{"compound": "Pnma PtSi(011) grown on P4_2/mnm SnO2(101)", "method": "r²SCAN+rVV10", "shortest distance across [Å]": 1.61, "interface dipole [eV]": -0.55}
{"compound": "F-43m LiAlSi(110) grown on C2/c Ba2ZnO3(010)", "method": "r²SCAN+rVV10", "work of separation [J/m²]": 0.53, "shortest distance across [Å]": 1.78, "interface dipole [eV]": 1.39}
{"compound": "P4_2/mnm TiO2(110) grown on P6_3/m Si3N4(11-20)", "method": "r²SCAN+rVV10", "work of separation [J/m²]": 2.18, "shortest distance across [Å]": 1.65, "interface dipole [eV]": -1.45}
{"compound": "P213 PtAl(100) on Cmce Ta3I7(001)", "method": "r²SCAN+rVV10 with HSE06 band edges", "remark": "this method failed a lab check: a barrier's change between two metals on one substrate", "electron barrier [eV]": 0.40, "hole barrier [eV]": 0.84}
{"compound": "P6/mmm LaZn5(10-10) on I-42d MgGeP2(110)", "method": "r²SCAN+rVV10", "shortest distance across [Å]": 2.47, "interface dipole [eV]": -1.21}
{"compound": "NbRh on H-terminated diamond(111)", "method": "DFT (r2SCAN)", "interface energy [J/m²]": 1.13}
{"compound": "Fm-3m Co2FeAl(110) on a P-4m2 AlInP2(100) [zincblende (110)] substrate", "method": "r²SCAN+rVV10 with HSE06 band edges", "remark": "this method failed a lab check: a barrier's change between two metals on one substrate", "electron barrier [eV]": 0.85, "hole barrier [eV]": 1.33}
{"compound": "4H-SiC(0001) covered by Pt", "method": "r²SCAN with HSE06 band edges", "remark": "this method failed its lab check", "electron barrier [eV]": 1.90, "hole barrier [eV]": 1.24, "experiment": "Pt on SiC (4H): Schottky barrier for electrons = 1.62 eV ((1-100) face, n-type, not corrected for image-force lowering, internal photoemission yield)"}
{"compound": "P4_2/mnm SnO2(100)/Pn-3m Ag2O(110) heterojunction", "method": "r²SCAN+rVV10 with HSE06 band edges", "valence offset (film less substrate) [eV]": -1.85, "conduction offset (film less substrate) [eV]": -0.03}
{"compound": "monolayer ZrSe2 on PtTe2", "method": "r²SCAN+rVV10", "unrelaxed work of separation [J/m²]": 0.283, "spacing [Å]": 3.375, "work function of the contact [eV]": 4.412, "change of vacuum level on adding the sheet [eV]": 0.752}
{"compound": "Mo0.75W0.25Se2 on MoSe2", "method": "r²SCAN+rVV10 with HSE06 band edges", "electron barrier from the lower sheet into the upper [eV]": 0.084}
{"compound": "InAlP2(001) covered by IrGe", "method": "DFT (r2SCAN)", "interface energy [J/m²]": 0.86}
{"compound": "P63mc ZnS(0001)A on P41212 TeO2(110)", "method": "r²SCAN+rVV10", "work of separation [J/m²]": 0.95, "shortest distance across [Å]": 1.89, "interface dipole [eV]": -0.03}
{"compound": "SiGe(110) covered by VAu2", "method": "r²SCAN with HSE06 band edges", "remark": "this method failed its lab check", "electron barrier [eV]": 0.84, "hole barrier [eV]": 0.20}
{"compound": "Si(001) covered by CoSi2, with Sb segregated at the interface", "method": "DFT (r2SCAN)", "interface energy [J/m²]": 1.28}
{"compound": "C2/c LuNbO4(010) on P63/mmc SrIn2P2(0001)", "method": "r²SCAN+rVV10 with HSE06 band edges", "valence offset (film less substrate) [eV]": -4.03, "conduction offset (film less substrate) [eV]": 0.18}
{"compound": "C2/m CuAl(001) on a Pnma Sb2Se3(100) substrate", "method": "r²SCAN+rVV10 with HSE06 band edges", "remark": "this method failed a lab check: a barrier's change between two metals on one substrate", "electron barrier [eV]": 0.40, "hole barrier [eV]": 0.94}
{"compound": "P4/mmm NbIr(110) on a P-4m2 CdZnTe2(001) [zincblende (100)] substrate", "method": "r²SCAN+rVV10 with HSE06 band edges", "remark": "this method failed a lab check: a barrier's change between two metals on one substrate", "electron barrier [eV]": 1.08, "hole barrier [eV]": 0.45}
{"compound": "diamond(110) covered by Sn", "method": "DFT (r2SCAN)", "interface energy [J/m²]": 3.80}
{"compound": "film of OsY on amorphous HfO2", "method": "r²SCAN with HSE06 band edges", "remark": "a learned potential made the glass; doubtful", "hole barrier [eV]": 4.467}
{"compound": "C2/c LiTa3O8(110) on I4/mcm Ba3SiO5(112)", "method": "r²SCAN+rVV10 with HSE06 band edges", "valence offset (film less substrate) [eV]": -3.24, "conduction offset (film less substrate) [eV]": -3.27}
{"compound": "Im-3m Fe(110) grown on Pmn2_1 Cu2ZnSiS4(010)", "method": "r²SCAN+rVV10", "remark": "this method failed a lab check: work of separation", "work of separation [J/m²]": 1.58}
{"compound": "Pm-3m TiRu(100) on Pnma YScO3(100)", "method": "r²SCAN+rVV10 with HSE06 band edges", "remark": "this method failed a lab check: a barrier's change between two metals on one substrate", "electron barrier [eV]": 1.69, "hole barrier [eV]": 4.62}
{"compound": "R3m InGaZnO4(11-20) on I-42d AgAlS2(101)", "method": "r²SCAN+rVV10", "work of separation [J/m²]": 1.28, "shortest distance across [Å]": 1.72, "interface dipole [eV]": -1.60}
{"compound": "film of largely disordered Zn on amorphous ZrO2, with 4.5 interfacial O atoms per nm²", "method": "DFT (r2SCAN)", "remark": "a learned potential made the glass", "work function of the parted electrode [eV]": 5.235}
{"compound": "Si0.9375Sn0.0625/Si0.5625Ge0.4375 on Si(110)", "method": "HSE06+SOC", "electron barrier from the first layer into the second [eV]": 0.170, "hole barrier from the first layer into the second [eV]": -0.197, "calculated first layer's gap [eV]": 0.778, "calculated second layer's gap [eV]": 0.752}
{"compound": "Fm-3m Li2Se(110) on Pnma CaZrO3(010)", "method": "r²SCAN+rVV10", "work of separation [J/m²]": 1.00, "shortest distance across [Å]": 1.87, "interface dipole [eV]": 0.94}
{"compound": "film of V(110) on fluorite-structured ThO2(110)", "method": "r²SCAN+rVV10", "remark": "this method failed a lab check: a work of adhesion's change between two substrates", "work of separation [J/m²]": 1.82, "work of adhesion (at most twice the metal's surface energy) [J/m²]": 1.82, "contact angle [degrees]": 112}
{"compound": "P6_3/mmc Cd(0001) on a Fd-3m Si(111) substrate", "method": "r²SCAN+rVV10 with HSE06 band edges", "remark": "this method failed a lab check: a barrier's change between two metals on one substrate", "electron barrier [eV]": 0.76, "hole barrier [eV]": 0.35, "experiment": "Cd on Si: Schottky barrier for electrons = 0.78 eV (n-type Si, electrochemically deposited polycrystalline metal, I-V)"}
{"compound": "junction between β-Al1.25In0.5Ga0.25O3 and β-Al0.5In0.25Ga1.25O3, pseudomorphic on β-Al1.25In0.5Ga0.25O3(010)", "method": "a dielectric-dependent hybrid+SOC", "remark": "this method failed a lab check: barrier for holes", "hole barrier from the first layer into the second [eV]": -0.257}
{"compound": "W0.75Mo0.25Se2/ZrS2 vdW heterojunction", "method": "r²SCAN+rVV10", "binding energy [meV/Å²]": 15.69, "spacing [Å]": 3.411, "interface dipole [eV]": -0.119}
{"compound": "Pbam PbZrO3(001), distorted by relaxation, on P4/mmm TiAl(110)", "method": "r²SCAN+rVV10", "remark": "carriers leaked into the film; an idealized interface; this method failed its lab check", "inverse interface capacitance with frozen ions [m²/F]": -1.8, "added equivalent oxide thickness with frozen ions [Å]": -0.6}